Relaxed structures from a DFT study of a regular Ge-Si bond near the interface of SiO2 on Ge(001)

They can include metastable forms and reference structures, such as a clean host or a free molecule. Learned potentials proposed many of the starting structures, and made any amorphous part.

A periodic cell (Ge192H8O142Si60), relaxed in HSE06:
402
Lattice="11.3532 11.3532 0 -11.3532 11.3532 0 -0.0758 -0.4005 28.642" pbc="T T T"
O -0.023 5.697 0.378
O -5.718 11.209 0.373
O 5.636 11.208 0.373
O -0.023 17.05 0.379
Ge -1.512 10.11 0.63
Ge 9.84 10.109 0.631
Ge -4.422 6.866 0.801
Ge -4.42 18.221 0.802
Ge -1.075 4.375 0.887
Ge -1.075 15.728 0.888
Ge 3.653 3.682 1.043
Ge -6.845 10.038 1.047
Ge 4.508 10.037 1.047
Ge -4.661 12.457 1.04
Ge 6.691 12.456 1.04
Ge 3.654 15.036 1.043
Ge 1.141 6.785 1.136
Ge -9.353 13.194 1.099
Ge 2.001 13.194 1.097
Ge 1.141 18.138 1.137
Ge -2.918 5.466 2.157
Ge -0.182 8.572 2.151
Ge -2.918 16.819 2.158
Ge -0.182 19.924 2.152
Ge 0.055 2.727 2.3
Ge -5.706 8.326 2.322
Ge 5.647 8.326 2.323
Ge -2.911 11.259 2.267
Ge 8.442 11.26 2.266
Ge 0.055 14.08 2.3
Ge 2.719 5.46 2.421
Ge -8.505 11.283 2.367
Ge 2.849 11.284 2.366
Ge -5.889 14.074 2.366
Ge 5.463 14.074 2.365
Ge 2.72 16.813 2.422
Ge -1.543 7.024 3.578
Ge 1.324 9.836 3.643
Ge -1.543 18.377 3.579
Ge 1.323 21.188 3.644
Ge 4.184 6.937 3.716
Ge -4.259 9.766 3.715
Ge 7.094 9.766 3.715
Ge -1.464 12.674 3.654
Ge 9.889 12.674 3.654
Ge -4.329 15.465 3.655
Ge 7.024 15.465 3.654
Ge 4.184 18.29 3.716
Ge 1.322 4.116 3.875
Ge -7.136 12.619 3.874
Ge 4.216 12.619 3.874
Ge 1.322 15.469 3.875
Ge -0.138 5.621 5.106
Ge -2.879 8.358 5.14
Ge 2.736 8.393 5.081
Ge -0.062 11.245 5.102
Ge 11.291 11.245 5.103
Ge -2.903 14.067 5.093
Ge 8.45 14.067 5.093
Ge -5.722 16.887 5.117
Ge 5.632 16.886 5.116
Ge -0.138 16.973 5.107
Ge -2.879 19.711 5.141
Ge 2.736 19.746 5.081
Ge -5.688 11.175 5.173
Ge 5.665 11.175 5.173
Ge -8.582 14.045 5.237
Ge 2.77 14.045 5.237
Ge -1.521 4.168 6.522
Ge -4.322 6.956 6.543
Ge 1.327 6.988 6.536
Ge 7.031 6.955 6.543
Ge -7.181 9.779 6.532
Ge -1.462 9.802 6.532
Ge 4.172 9.779 6.532
Ge -1.521 15.521 6.523
Ge 1.327 18.341 6.536
Ge -1.462 21.155 6.532
Ge 1.33 1.275 6.584
Ge -4.286 12.634 6.552
Ge 1.329 12.628 6.584
Ge 7.067 12.633 6.552
Ge -7.135 15.485 6.574
Ge 4.218 15.485 6.573
Ge -0.088 2.741 7.939
Ge -5.759 8.363 7.943
Ge 5.594 8.363 7.943
Ge -0.088 14.095 7.939
Ge -2.921 5.548 7.983
Ge 2.766 5.557 7.951
Ge -0.065 8.399 7.989
Ge -8.592 11.202 7.97
Ge -2.883 11.211 7.963
Ge 2.761 11.201 7.969
Ge 8.47 11.21 7.963
Ge -5.722 14.05 7.979
Ge 5.631 14.05 7.979
Ge -2.921 16.901 7.984
Ge 2.766 16.91 7.951
Ge -0.064 19.752 7.989
Ge 1.352 4.125 9.373
Ge -1.497 6.968 9.401
Ge 4.188 6.961 9.376
Ge -4.344 9.791 9.352
Ge 1.348 9.814 9.414
Ge 7.009 9.791 9.352
Ge -7.164 12.621 9.378
Ge 4.19 12.621 9.378
Ge -1.481 12.662 9.353
Ge 9.873 12.662 9.353
Ge -4.319 15.476 9.406
Ge 1.352 15.479 9.373
Ge 7.035 15.475 9.405
Ge -1.497 18.321 9.402
Ge 4.188 18.314 9.375
Ge 1.348 21.167 9.414
Ge -0.081 -0.079 10.798
Ge 2.766 2.685 10.798
Ge -0.057 5.54 10.805
Ge 5.597 5.539 10.805
Ge -8.565 8.388 10.791
Ge -2.941 8.398 10.802
Ge 2.789 8.388 10.791
Ge 8.412 8.398 10.802
Ge -5.752 11.193 10.798
Ge 5.601 11.193 10.798
Ge -0.081 11.274 10.798
Ge -2.894 14.038 10.797
Ge 2.766 14.038 10.798
Ge 8.459 14.038 10.796
Ge -0.057 16.893 10.805
Ge 5.598 16.892 10.805
Ge -1.46 4.079 12.21
Ge 4.201 4.089 12.207
Ge -4.363 6.979 12.233
Ge 1.377 6.981 12.189
Ge 6.99 6.979 12.233
Ge -7.173 9.794 12.245
Ge 4.18 9.794 12.245
Ge -1.545 9.88 12.181
Ge 9.808 9.88 12.181
Ge -4.313 12.602 12.192
Ge 7.041 12.602 12.192
Ge -1.46 15.432 12.211
Ge 4.201 15.442 12.207
Ge 1.377 18.334 12.189
Ge 1.346 1.292 12.26
Ge 1.346 12.645 12.26
Ge -0.068 8.485 13.496
Ge -0.068 19.838 13.496
Ge -2.916 5.504 13.555
Ge 2.791 5.527 13.588
Ge -5.717 13.992 13.608
Ge 5.636 13.991 13.608
Ge -2.915 16.857 13.556
Ge 2.791 16.88 13.588
Ge -0.073 2.684 13.716
Ge -5.79 8.38 13.703
Ge 5.563 8.38 13.703
Ge -8.614 11.188 13.682
Ge -2.958 11.23 13.708
Ge 2.739 11.188 13.682
Ge 8.395 11.23 13.708
Ge -0.073 14.038 13.716
Ge -1.439 6.978 14.806
Ge -1.439 18.332 14.806
Ge -4.282 4.063 14.992
Ge -7.182 12.621 15.047
Ge 4.171 12.621 15.047
Ge -4.282 15.416 14.992
Ge 1.323 4.215 15.064
Ge 4.127 6.947 15.097
Ge 1.327 9.75 15.105
Ge -4.389 9.786 15.146
Ge 6.965 9.786 15.147
Ge 1.323 15.568 15.064
Ge 4.127 18.3 15.097
Ge 1.327 21.103 15.105
Ge -1.512 1.267 15.16
Ge -1.512 12.62 15.161
Ge 0.364 6.176 16.209
Ge 0.364 17.529 16.209
Ge 3.032 3.007 16.307
Ge 5.476 5.302 16.332
Ge 2.227 7.851 16.346
Ge -2.664 8.453 16.264
Ge 3.032 14.36 16.307
Ge 5.476 16.655 16.332
Ge 2.227 19.204 16.346
Ge -2.664 19.806 16.264
Ge -2.567 3.065 16.42
Ge -2.566 14.418 16.42
Ge -0.352 10.9 16.512
Ge 11.001 10.9 16.512
Ge -5.821 11.248 16.543
Ge 5.532 11.249 16.543
H -1.479 4.134 16.559
H -1.478 15.487 16.559
O -1.442 9.563 16.84
O -1.442 20.916 16.84
O 4.224 4.183 16.876
O 4.225 15.536 16.876
O -4.728 12.359 17.372
O 6.625 12.359 17.372
O -3.1 7.629 17.75
O 2.43 2.346 17.843
O -4.925 5.692 17.785
O -0.489 6.044 17.768
H 2.524 8.185 17.806
O -6.75 10.445 17.842
O 4.603 10.445 17.842
O 2.43 13.7 17.843
O -4.926 17.045 17.785
O -0.489 17.397 17.768
O -3.099 18.981 17.75
H 2.524 19.538 17.806
O -2.989 2.729 18.111
O -5.65 8.106 18.136
O 5.704 8.107 18.136
O -2.989 14.082 18.112
O -0.062 -0.02 18.211
O -0.062 11.333 18.211
Si -4.43 7.08 18.455
Si 6.923 7.08 18.456
Si -4.307 13.3 18.618
Si 7.046 13.301 18.618
O 1.257 4.506 18.761
O 1.257 15.859 18.761
Si -6.179 9.397 18.943
Si 5.174 9.397 18.943
O -5.472 14.33 19.008
O 5.881 14.33 19.008
Si 2.226 3.282 19.14
Si 2.226 14.635 19.14
Si 0.146 5.591 19.178
Si 0.146 16.944 19.178
O -2.392 10.584 19.355
O 8.962 10.584 19.355
Si -0.791 10.743 19.537
Si 10.563 10.743 19.537
O 3.579 3.961 19.659
O -4.938 10.012 19.744
O 6.414 10.012 19.745
O 3.579 15.314 19.659
O 0.819 6.881 19.888
O -0.271 9.264 19.91
O 0.819 18.234 19.889
O -0.27 20.616 19.909
O -7.289 8.899 19.986
O 4.064 8.898 19.985
O -4.05 12.46 19.964
O 7.304 12.46 19.964
O -0.959 4.919 20.124
O -4.091 7.012 20.055
O -0.958 16.271 20.124
O -4.091 18.366 20.055
Si -3.708 10.91 20.217
Si 7.645 10.91 20.217
Si -6.277 15.095 20.153
Si 5.076 15.095 20.153
O 1.646 2.412 20.37
O 1.646 13.766 20.37
O -5.734 16.555 20.487
O 5.619 16.556 20.486
O -0.491 0.394 20.766
Si 0.513 8.191 20.785
O -0.491 11.748 20.765
Si 0.513 19.544 20.784
O -1.791 2.641 21.224
Si -4.459 5.881 21.163
O -1.792 13.994 21.225
Si -4.459 17.234 21.163
Si -1.768 4.252 21.339
O -3.27 4.807 21.295
O 1.874 8.885 21.318
Si -1.768 15.606 21.34
O -3.27 16.161 21.296
O 1.874 20.238 21.319
Si -7.941 8.409 21.371
Si 3.413 8.409 21.37
O 3.386 6.786 21.5
O 3.386 18.139 21.501
O -6.261 14.32 21.573
O 5.092 14.321 21.573
O -3.481 10.648 21.786
O 7.872 10.649 21.786
Si -0.899 1.461 21.896
Si 1.634 2.91 21.914
O 1.699 4.555 21.852
Si -0.9 12.815 21.896
Si 1.634 14.264 21.914
O 1.699 15.908 21.852
O -0.272 7.681 22.112
O -0.273 19.035 22.112
Si 2.686 5.7 22.488
Si 2.686 17.053 22.488
O 0.372 2.181 22.578
O -7.156 9.097 22.606
O 4.198 9.096 22.605
O 0.371 13.535 22.578
O -1.037 4.618 22.74
O -4.856 6.394 22.656
O 6.497 6.394 22.657
O -1.037 15.972 22.74
O -8.469 13.794 22.804
O 2.884 13.794 22.803
Si -7.096 14.632 22.925
Si 4.257 14.632 22.925
O -1.673 12.033 23.082
O 9.68 12.033 23.082
O 3.886 4.842 23.168
Si -3.158 11.421 23.165
Si 8.195 11.422 23.165
O 3.885 16.196 23.168
O -4.167 12.658 23.395
O 7.186 12.659 23.395
O 1.78 6.581 23.498
O 1.779 17.934 23.498
Si 0.381 7.409 23.575
O -6.487 11.513 23.565
O 4.866 11.514 23.564
Si 0.381 18.763 23.574
Si -6.994 10.025 23.92
Si 4.358 10.026 23.919
Si -1.43 5.164 24.201
O -3.012 5.372 24.155
Si -4.288 6.33 24.181
O 0.637 8.849 24.244
Si -5.543 12.637 24.231
Si 5.81 12.638 24.23
O -6.233 14.089 24.152
O 5.12 14.089 24.152
Si -1.43 16.518 24.201
O -3.012 16.726 24.156
Si -4.288 17.684 24.182
O 0.638 20.203 24.244
O -3.372 10.372 24.369
O 7.981 10.373 24.369
O -0.653 6.553 24.462
O -0.653 17.907 24.462
O -3.824 7.817 24.561
O 7.528 7.818 24.561
O -8.438 10.2 24.605
O 2.915 10.2 24.603
O -5.854 9.411 24.902
O 5.498 9.411 24.901
Si -4.257 9.257 25.127
Si 7.096 9.258 25.127
Si -9.711 9.515 25.302
Si 1.642 9.514 25.302
O -1.126 4.147 25.422
O -5.217 5.731 25.388
O -1.126 15.501 25.423
O -5.217 17.085 25.389
O -5.25 12.371 25.805
O 6.103 12.371 25.804
O -3.05 13.805 26.072
O 8.303 13.804 26.072
O 2.222 8.336 26.246
O -10.544 10.588 26.19
O 0.809 10.588 26.19
O 2.221 19.689 26.246
Si -2.149 3.694 26.594
H -1.735 7.891 26.635
Si -2.148 15.048 26.595
H -1.734 19.245 26.634
O -3.844 9.303 26.699
O 7.508 9.303 26.699
Si -4.814 4.983 26.789
Si -4.471 13.417 26.763
Si 6.882 13.417 26.762
O -5.337 14.801 26.85
O 6.016 14.8 26.849
Si -4.814 16.337 26.79
O -3.186 4.918 26.939
O -3.186 16.272 26.94
Si -2.709 8.511 27.556
Si 8.644 8.511 27.555
Si 2.442 8.357 27.837
Si -10.539 10.866 27.788
Si 0.815 10.865 27.788
Si 2.441 19.71 27.837
O -1.414 3.241 27.948
O -1.414 14.595 27.949
O -5.41 5.755 28.089
O 5.944 5.756 28.09
O -9.685 12.205 28.07
O 1.67 12.205 28.069
H 3.924 3.637 28.246
O -7.41 8.79 28.214
O 3.944 8.788 28.214
O -4.15 12.824 28.212
O 7.203 12.824 28.212
H 3.926 14.991 28.246
O 2.05 6.918 28.411
O 2.049 18.272 28.413
O -9.884 9.52 28.464
O 1.469 9.519 28.464
O -0.605 11.024 28.537
O 10.747 11.023 28.536
O -3.325 7.457 28.593
O -3.324 18.811 28.592
